[HSE06] RbBr2Cl (R3m): computed E_g^dir = 3.54 eV
[r²SCAN+rVV10] AlNaSi (P4/nmm): mass density = 2.12 g cm⁻³, ΔE vs. competing phases = -100 meV atom⁻¹, cohesive energy = 3.37 eV atom⁻¹, density of states at the Fermi energy = 0.12 per eV per atom
[r²SCAN+rVV10] CsSiI3 (R3m): mass density = 4.42 g cm⁻³, ΔE vs. competing phases = 120 meV atom⁻¹, cohesive energy = 2.80 eV atom⁻¹
[r²SCAN+rVV10] ZrTe4 (P4/mcc): mass density = 6.34 g cm⁻³, ΔE vs. competing phases = 19 meV atom⁻¹, cohesive energy = 3.86 eV atom⁻¹, density of states at the Fermi energy = 0.23 per eV per atom
[r²SCAN+rVV10] Mg2BaF6 (Fm-3m) (remark: without LO-TO splitting): maximum zone-center phonon frequency (no LO-TO splitting) = 519 cm-1
[r2SCAN] Na2PdTe2 (Cmc21): mass density = 4.92 g cm⁻³, ΔE vs. competing phases = 6 meV atom⁻¹, cohesive energy = 2.97 eV atom⁻¹
[r²SCAN, harmonic] Ti5Na2O11 (C2/m), element: Na: min ω_opt(Γ) (r2SCAN, < 0 if imaginary) = 50 cm-1, highest zone-centre mode frequency from r²SCAN, neglecting LO–TO splitting = 977 cm-1, lowest cell-doubling phonon frequency (r2SCAN, negative if imaginary) = 32 cm-1, frequency of the most unstable phonon mode from r2SCAN (negative, or 0 if all modes are stable) = 0 cm-1, max. phonon freq. (r2SCAN) = 977 cm-1, mode-averaged phonon frequency ω_avg from the r2SCAN meta-GGA = 365 cm-1
[GW (G₀W₀@r²SCAN)] RaCl2O4 (C2/m): computed band gap E_g = 6.05 eV